Calculated properties

compound & case & method & remark & Hf 4f7/2 chemical shift referenced to the substrate's own Hf 4f7/2 line [eV] \\
\hline
clean (001)-oriented monoclinic HfO$_2$ surface & surface Hf atom (bonded to 4 O, and to 2 F of the adsorbate; 0.8 Å below the adsorbate-free surface's top heavy atom) beside reacted WF6 (split into F5OW (with O from the slab, on Hf) and F (on Hf)), coverage 0.95 per nm² & PBEsol ΔSCF on r2SCAN+rVV10 geometries & its lab check passed, but had no case like this; the surface is metastable, as it has a lower form; other products may be lower; less sure for a transition metal in a compound & 0.26 \\